DFT results

Hf2PdPt9 [P4/mmm]
functional: r2SCAN
color coordinate L*: 83
CIELAB a* (+ red, − green): -2
b* coordinate in CIELAB colour space: 5
chroma C*: 6

SrPtZnGe2 [I-4m2]
functional: r2SCAN
Pt 5d orbital occupancy per atom: 9.2
Pt 5d-band center vs. EF (occupied states): -3.40 eV
Zn 3d orbital occupancy per atom: 10
Zn 3d-band center vs. EF (occupied states): -7.66 eV
Ge 4s orbital occupancy per atom: 1.6
Ge 4s-band center vs. EF (occupied states): -8.89 eV

Sr2Au6Ga [Fm-3m]
functional: r2SCAN
average Bader charge of Sr: 1.48 e
average Bader charge of Au: -0.62 e
average Bader charge of Ga: 0.75 e

Y2SnF8 [C2/m]
functional: r2SCAN
K/G: 2.10
vl: 4.95 km/s
shear-wave speed cs: 2.67 km/s
mean acoustic wave velocity: 2.98 km/s
Debye temperature: 377 K
minimum lattice contribution to the thermal conductivity: 1.0 W m-1 K-1

ZrNi9Sn2 [P4/mmm]
functional: r2SCAN
atomic volume: 13 Å3/atom

Hf3SiO8 [I-42m]
functional: r2SCAN shifted to the HSE06 gap
ordinary refractive index at 589 nm: 2.06
RI at 589 nm (along c): 2.00

Nb3VMn4 [P4/mmm]
functional: r2SCAN
fractional change in magnetic moment per fractional change in volume: 2.23
bulk modulus (K): 138 GPa

CaAgP3O9 [P-1]
functional: r2SCAN
theoretical dE_g^dir/d ln V: -0.95 eV
bulk modulus (K): 62.2 GPa

AlV2O4 [I41/amd]
functional: r2SCAN+U
modulus of the vanadium nuclear quadrupole coupling e²Qq/h: 5.52 MHz
highest-frequency V NQR line: 1.14 MHz
principal EFG component Vzz at the O site: 3.15 ×10²¹ V/m²
EFG asymmetry (O): 0.24
modulus of the oxygen nuclear quadrupole coupling e²Qq/h: 1.95 MHz
highest-frequency O NQR line: 0.579 MHz

NaSmS2 [R-3m]
functional: r2SCAN shifted to the HSE06 gap
long-wavelength limit of the optical refractive index n∞: 2.23
optical dielectric constant: 4.96
index of refraction n for 589 nm light: 2.34
long-wavelength Δn: 0.119
optical birefringence at 589 nm: 0.147
Vd: 14

YMg3Cu3 [P63/m]
functional: r2SCAN
4d-projected local density of states at the Fermi level per eV per yttrium atom: 1.03
3d-projected local density of states at the Fermi level per eV per copper atom: 0.063

La2CoNi [Amm2]
functional: r2SCAN
N(EF): 0.66 per eV per atom